First-principles data

freestanding ZnO thin film with (0001) orientation and 7 cation layers derived from the wurtzite structure (P63mc), 2×2 cell, with 2 × (OH⁻ added on the positive face and H⁺ added on the negative face), doped with 1 In for Zn and 1 N for O per 36 Å² cell, dopants in the outermost cation layer at the polarization's negative face
functional: r2SCAN on r2SCAN+rVV10 geometries
remark: not checked against measurements
solution energy (taking up bixbyite In2O3 and NH3 and giving off wurtzite ZnO and H2O): 1.191 eV per In